We ran r2SCAN+rVV10 on CaInPTe in P63mc and found that its elastic shear modulus is 20 GPa and its Young's modulus (Y) is 53 GPa.

We ran r2SCAN+rVV10 on cubic Hf3ScP4 in Pm-3m and found that its bulk modulus is 143 GPa.

When a tetragonal Pt4Ni5(110) slab in I4/mmm is calculated with DFT-r2SCAN, the vacuum work function is 5.32 eV.

When IrTaO5 in Cc is calculated with DFT-r2SCAN, the magnetization M is 0.00 μ_B/atom.

We ran DFT-HSE06 on trigonal CdBiSbO6 in P312 and found that its calculated direct band gap is 2.50 eV.

We ran derived from HSE06, and from the study of doping limits (r2SCAN, against HSE06's band edges) on Mg3Ga10Sn3P16 in P-43n and found that its width of the Fermi-level window between the doping limits is 0.60 eV.

We ran DFT-r2SCAN on triclinic Sn11Co6Ni2Bi2Te11 in P-1 and found that its theoretical density is 7.67 g/cm^3, its energy above the convex hull of competing phases is 33 meV atom⁻¹, its E_coh is 3.40 eV per atom and its density of states at the Fermi level is 0.20 per eV per atom.

We ran DFT-r2SCAN on the (331) surface of Ti2MnFe in Fm-3m and found that its surface energy is 2.08 J/m².

We ran DFT-r2SCAN on tetragonal PtCa in P4/mmm and found that its formation energy is -0.92 eV per atom.

We ran DFT-r2SCAN on orthorhombic Al2FeY in Cmcm and found that its magnetization M is 0.53 μ_B/atom.

When Cu2WTe4 in P-42c is calculated with DFT-HSE06, the calculated E_gap is 0.78 eV.

We ran DFT-r2SCAN on a triclinic Ir15TbLa16O48(001) slab in P-1 (remark: may be polar) and found that its surface energy is 1.56 J/m².